First-principles data

Formula, Symmetry, Method, Remark, Result
Rb4PCl, Pmn2_1, PBEsol, -, G_VRH 3.59 GPa; E_VRH 9.51 GPa
Si7C, P-43m, MACE-MPA-0 (machine-learned potential), -, "G_VRH 39.17 GPa; E_VRH 101.2 GPa; mixing energy relative to Si and C in the Fd-3m structure 169.5 meV per atom; polycrystalline Poisson's ratio ν (Hill average) 0.293; theoretical Vickers hardness (H_v, empirical model) 5.914 GPa; longitudinal wave speed c_L in a polycrystal 7.312 km/s"
Al4PAs3, I-42m, GFN1-xTB (tight binding), -, G_VRH 30.71 GPa; E_VRH 80.13 GPa; elastic constant C11 94.76 GPa; elastic constant C12 55.21 GPa; elastic constant C13 55.48 GPa; elastic constant C33 93.67 GPa
AlInCdO4, Imma, SevenNet-0 (machine-learned potential), -, G_VRH 50.94 GPa; E_VRH 136.7 GPa; highest zone-center phonon frequency of the computed cell 626.6 cm^-1
WHfO4, Pc, SevenNet-0 (machine-learned potential), -, G_VRH 40.11 GPa; E_VRH 110.7 GPa; highest zone-center phonon frequency of the computed cell 584.6 cm^-1; polycrystalline Poisson's ratio ν (Hill average) 0.380; longitudinal wave speed c_L in a polycrystal 4.542 km/s; polycrystalline transverse sound velocity 2.001 km/s
Ti4RbCsC2P2, I4mm, PET-OMat-S (machine-learned potential), -, G_VRH 13.87 GPa; E_VRH 37.87 GPa; highest zone-center phonon frequency of the computed cell 558.7 cm^-1; mixing enthalpy with respect to P4mm RbTi2CP and P4mm CsTi2CP 3.284 meV per atom; polycrystalline Poisson's ratio ν (Hill average) 0.366
Al4ZnMgO8, F-43m, MACE-MPA-0+D3(BJ) (machine-learned potential), -, G_VRH 101.4 GPa; E_VRH 260.9 GPa; highest zone-center phonon frequency of the computed cell 745.5 cm^-1; mixing enthalpy with respect to Fd-3m ZnAl2O4 and Fd-3m MgAl2O4 -3.363 meV per atom; polycrystalline Poisson's ratio ν (Hill average) 0.287; longitudinal wave speed c_L in a polycrystal 9.156 km/s
Ga4AsP3, P-43m, MACE-MPA-0 (machine-learned potential), -, "G_VRH 42.57 GPa; E_VRH 108.2 GPa; mixing enthalpy with respect to F-43m GaAs and F-43m GaP 4.198 meV per atom; polycrystalline Poisson's ratio ν (Hill average) 0.272; theoretical Vickers hardness (H_v, empirical model) 6.428 GPa; longitudinal wave speed c_L in a polycrystal 5.615 km/s"
Zn5Mg3Cd2Te10, Pm, PET-OMat-S (machine-learned potential), -, G_VRH 16.31 GPa; E_VRH 42.78 GPa; highest zone-center phonon frequency of the computed cell 262.9 cm^-1; mixing enthalpy with respect to Cm CdZn4Te5 and Cm CdMg4Te5 6.922 meV per atom; polycrystalline Poisson's ratio ν (Hill average) 0.311; longitudinal wave speed c_L in a polycrystal 3.494 km/s
Si9Ge3N16, P1, PET-OMat-S (machine-learned potential), -, G_VRH 119.0 GPa; E_VRH 298.4 GPa; highest zone-center phonon frequency of the computed cell 996.3 cm^-1; mixing enthalpy with respect to P31c Ge3N4 and P31c Si3N4 3.681 meV per atom; polycrystalline Poisson's ratio ν (Hill average) 0.253; longitudinal wave speed c_L in a polycrystal 9.883 km/s
AgCu3O2, R-3m, MACE-MPA-0 (machine-learned potential), -, G_VRH 5.11 GPa; E_VRH 14.98 GPa; highest zone-center phonon frequency of the computed cell 587.0 cm^-1; polycrystalline Poisson's ratio ν (Hill average) 0.465; longitudinal wave speed c_L in a polycrystal 3.534 km/s; polycrystalline transverse sound velocity 0.901 km/s
ZrGeO4, P2_1/c, rigid-ion Morse (force field), -, G_VRH 140.4 GPa; E_VRH 362.6 GPa; highest zone-center phonon frequency of the computed cell 885.5 cm^-1; polycrystalline Poisson's ratio ν (Hill average) 0.292; longitudinal wave speed c_L in a polycrystal 8.781 km/s; polycrystalline transverse sound velocity 4.762 km/s
AlGaAsSb, P3m1, PBE, doubtful, G_VRH 27.15 GPa; E_VRH 69.79 GPa; elastic constant C11 89.17 GPa; elastic constant C12 46.51 GPa; elastic constant C13 24.32 GPa; elastic constant C33 118.8 GPa
TlInTe5, I-4, MACE-MPA-0 (machine-learned potential), -, G_VRH 7.67 GPa; E_VRH 19.39 GPa; highest zone-center phonon frequency of the computed cell 160.7 cm^-1; mixing enthalpy with respect to I4/m In2Te5 and I4/m Tl2Te5 3.859 meV per atom; polycrystalline Poisson's ratio ν (Hill average) 0.263; longitudinal wave speed c_L in a polycrystal 1.949 km/s
Al3Ga2As4Sb, R3m, PET-OMat-S (machine-learned potential), -, G_VRH 37.07 GPa; E_VRH 92.39 GPa; elastic constant C11 116.1 GPa; elastic constant C12 36.36 GPa; elastic constant C13 29.04 GPa; elastic constant C33 124.5 GPa
rosiaite-type PbSb2O6, -, PBEsol, -, G_VRH 45.91 GPa; E_VRH 119.8 GPa; elastic constant C11 227.4 GPa; elastic constant C12 113.3 GPa; elastic constant C13 60.21 GPa; elastic constant C33 102.3 GPa